Computed values

Within r2SCAN with HSE06 band edges, the crystalline Hf3V/a-HfO2 interface (remark: a learned potential made the glass; doubtful) is found to have a hole barrier of 4.303 eV.

the trigonal SnSe2 (0001)/orthorhombic GeSe (100) heterointerface was studied in r2SCAN+rVV10 with HSE06 band edges, where its valence offset (film less substrate) equals -0.87 eV and its conduction offset (film less substrate) equals -0.93 eV.

Within r²SCAN, Si (110) with a Ni2Si overlayer, with Mg segregation is found to have an interface energy of 0.92 J/m².

rhombohedral CuInO2 (11-20) grown on cubic GaAs (110) was studied in r2SCAN+rVV10, where its work of separation equals 1.29 J/m², its shortest distance across equals 1.94 Å and its interface dipole equals -0.66 eV.

Within r2SCAN+rVV10 with dielectric-dependent hybrid r2SCAN band edges, the tetragonal CuInSe2 (101)/tetragonal CdSiAs2 (101) heterointerface (remark: this method missed its lab check) is found to have a valence offset (film less substrate) of -0.37 eV and a conduction offset (film less substrate) of -1.14 eV.

P-3m1 La2O3(0001) on F-43m BeS(110) was studied in r2SCAN+rVV10, where its work of separation equals 1.36 J/m², its shortest distance across equals 1.56 Å and its interface dipole equals -2.10 eV.

Within r2SCAN+rVV10, a film of Ta (110) on SrF2 (111) (remark: this method failed a lab check: a work of adhesion's change between two substrates) is found to have a work of separation of 0.60 J/m², a work of adhesion (at most twice the metal's surface energy) of 0.60 J/m² and a contact angle of 142 degrees.

MAX-phase V2GaC (0001) grown on cubic VN (100) was studied in r2SCAN+rVV10, where its work of separation equals 3.84 J/m², its shortest distance across equals 1.97 Å and its contact potential equals 1.10 eV.